Calculated properties

With a learned potential, quasi-harmonic to first order, on a structure that the potential relaxed and DFT didn't, we obtain for SnCu (P63/mmc) an αL (directional avg., 300 K, ML potential) of 16.2 ppm/K, an average linear CTE (300–1000 K, MLIP) of 16.6 ppm/K, a Grüneisen parameter γ at room temperature (MLIP) of 1.96, a thermal pressure coefficient at room temperature from a machine-learning potential of 4.24 MPa/K, a linear thermal expansion coefficient along the a axis at room temperature from a machine-learning potential of 16.8 ppm/K and an αb (300 K, MLIP) of 16.8 ppm/K.
With a learned potential, quasi-harmonic to first order, on a structure that the potential relaxed and DFT didn't, we obtain for SrRb6F8 (Fm-3m) an αL (directional avg., 300 K, ML potential) of 27.9 ppm/K, a Grüneisen parameter γ at room temperature (MLIP) of 1.34, a thermal pressure coefficient at room temperature from a machine-learning potential of 2.25 MPa/K, a linear thermal expansion coefficient along the a axis at room temperature from a machine-learning potential of 27.9 ppm/K, an αb (300 K, MLIP) of 27.9 ppm/K and an axial thermal expansivity (1/c)(dc/dT) at room temperature from an ML potential of 27.9 ppm/K.
Calculations on cesium calcium fluoride (Pm-3m) with a learned potential, quasi-harmonic to first order, on a structure that the potential relaxed and DFT didn't yield an αL (directional avg., 300 K, ML potential) of 15.8 ppm/K, an average linear CTE (300–1000 K, MLIP) of 17.0 ppm/K, a Grüneisen parameter γ at room temperature (MLIP) of 1.25, a thermal pressure coefficient at room temperature from a machine-learning potential of 2.58 MPa/K, a linear thermal expansion coefficient along the a axis at room temperature from a machine-learning potential of 15.8 ppm/K and an αb (300 K, MLIP) of 15.8 ppm/K.
With a learned potential, quasi-harmonic to first order, on a structure that the potential relaxed and DFT didn't, we obtain for Zn3Ag6Cu2Si2 (Pmma) an αL (directional avg., 300 K, ML potential) of 19.1 ppm/K, a Grüneisen parameter γ at room temperature (MLIP) of 1.97, a thermal pressure coefficient at room temperature from a machine-learning potential of 5.04 MPa/K, a linear thermal expansion coefficient along the a axis at room temperature from a machine-learning potential of 26.5 ppm/K, an αb (300 K, MLIP) of 6.3 ppm/K and an axial thermal expansivity (1/c)(dc/dT) at room temperature from an ML potential of 24.6 ppm/K.
With a learned potential, quasi-harmonic to first order, on a structure that the potential relaxed and DFT didn't, we obtain for Sn3Ca9Si4O16I8 (P1) an αL (directional avg., 300 K, ML potential) of 17.5 ppm/K, an average linear CTE (300–1000 K, MLIP) of 18.3 ppm/K, a Grüneisen parameter γ at room temperature (MLIP) of 1.12 and a thermal pressure coefficient at room temperature from a machine-learning potential of 1.75 MPa/K.
Calculations on Li18ZnNi3Mn4C8O24F18 (P-1) with a learned potential, quasi-harmonic to first order, on a structure that the potential relaxed and DFT didn't yield an αL (directional avg., 300 K, ML potential) of 16.9 ppm/K, an average linear CTE (300–1000 K, MLIP) of 19.5 ppm/K, a Grüneisen parameter γ at room temperature (MLIP) of 1.41 and a thermal pressure coefficient at room temperature from a machine-learning potential of 4.58 MPa/K.
Calculations on Cd2AgCu4 (R-3) with a learned potential, quasi-harmonic to first order, on a structure that the potential relaxed and DFT didn't yield an αL (directional avg., 300 K, ML potential) of 19.0 ppm/K, a Grüneisen parameter γ at room temperature (MLIP) of 2.20, a thermal pressure coefficient at room temperature from a machine-learning potential of 5.88 MPa/K, a linear thermal expansion coefficient along the a axis at room temperature from a machine-learning potential of 19.6 ppm/K, an αb (300 K, MLIP) of 19.6 ppm/K and an axial thermal expansivity (1/c)(dc/dT) at room temperature from an ML potential of 17.6 ppm/K.
With a learned potential, quasi-harmonic to first order, on a structure that the potential relaxed and DFT didn't, we obtain for PbNi2Mg (Fm-3m) an αL (directional avg., 300 K, ML potential) of 24.1 ppm/K, a Grüneisen parameter γ at room temperature (MLIP) of 2.92, a thermal pressure coefficient at room temperature from a machine-learning potential of 7.63 MPa/K, a linear thermal expansion coefficient along the a axis at room temperature from a machine-learning potential of 24.1 ppm/K, an αb (300 K, MLIP) of 24.1 ppm/K and an axial thermal expansivity (1/c)(dc/dT) at room temperature from an ML potential of 24.1 ppm/K.